Computed values

InGaAlSb3 in Imm2, -0.5% uniaxial strain along [001] by DFT-PBEsol -> calculated band gap 0.2 eV
SrGeMoO6 in P312, No. 149, biaxially strained by -1.5% in the (11-20) plane by HSE06@PBE -> calculated band gap 3.7 eV